First-principles data

* Hf3MoRu2, slab cut parallel to the (110) plane, ≈11 Å thick, Ru → Ir substitution at the outermost Ru sites: r2SCAN work function Φ 4.3 eV
* Sr2CuO2ClBr (I4mm), (100) slab, thickness t = 7.9 Å: PBEsol work function Φ 5.2 eV
* MgNbCo2 (Fm-3m), (110) slab, thickness t = 4.2 Å: LDA work function Φ 4.4 eV
* BaCaF2 (R-3m), (10-10) surface, 7.5 Å film: HSE06 work function Φ 2.4 eV
* Ti3TaRu2 (P4/mmm), (110) slab, thickness t = 4.3 Å: r2SCAN work function Φ 4.2 eV
* Ru2CoCu (P-6m2), (11-20) surface, 7.8 Å film: HSEsol (remark: doubtful) work function Φ 4.3 eV
* Zr2Ni2In (Cmmm), (110) slab, thickness t = 15.0 Å: HSE06 work function Φ 3.7 eV
* YNi2B2C (I4/mmm), (100) slab, thickness t = 7.0 Å: r2SCAN work function Φ 4.1 eV
* SrIn5 (P6/mmm), (10-10) slab, thickness t = 4.5 Å: r²SCAN+rVV10 (remark: doubtful) work function Φ 4.2 eV
* MgHfZn, slab cut parallel to the (100) plane, ≈8 Å thick, Mg → Cd substitution at the outermost Mg sites: r2SCAN work function Φ 3.7 eV
* Ca2MgAu (P4/mmm), (110) slab, thickness t = 7.6 Å: sX-LDA work function Φ 3.0 eV
* La2NBi, (100) film, about 7 Å thick, with Y for the outermost La: LDA work function Φ 3.4 eV